DFT results

Q: What does DFT-PBEsol give for NaYF4 (R-3m) (remark: without LO-TO splitting)?
A: The maximum zone-center phonon frequency (no LO-TO splitting) is 454 1/cm.